## a-Si$_{3}$N$_{4}$ slab terminated by NH$_{2}$ (4.3 nm⁻²) and NH (4.3 nm⁻²), H2 adsorbed on a full inhibitor layer of acetylacetone (enol) (bound by Hacac + NH2* → C5H7O2* + NH3; 3.4 per nm²), supercell area 1.16 nm², p$_{gas}$ = 10 Pa
transition-state theory on rev-vdW-DF2//r2SCAN+rVV10 results
remark: r2SCAN+rVV10 missed its lab check on layers' densities and losses; one patch of a glass that a learned potential made; the slab has a lower form
log10(θ) at adsorption-desorption equilibrium for the intact molecule, 250 °C, reactions ignored: -7.7

## amorphous SiO2 with 4.1 OH per nm², MoCl5 adsorbed on a full inhibitor layer of 2,2,6,6-tetramethyl-3,5-heptanedione (enol) (bound by Hthd + OH* → C11H19O2* + H2O; 1.4 per nm²), less one molecule per cell,, 1.45 nm² cell, gas at 10 Pa
transition-state theory on HSE06-D3(BJ)//r2SCAN+rVV10 results
remark: not checked against measurements; one patch of a glass that a learned potential made; the slab has a lower form; with estimated vibrations
log10(θ) at adsorption-desorption equilibrium for the intact molecule, 400 °C, reactions ignored: -4.2

## bare ruthenium(0001), RuO4 adsorbed on a full inhibitor layer of butylamine (bound by BuNH2 → C4H10N* + ½ H2; 2.5 per nm²), supercell area 1.57 nm², p$_{gas}$ = 10 Pa
transition-state theory on rev-vdW-DF2//r2SCAN+rVV10 results
remark: not checked against measurements; with estimated vibrations
log10(θ) at adsorption-desorption equilibrium for the intact molecule, 250 °C, reactions ignored: 0.0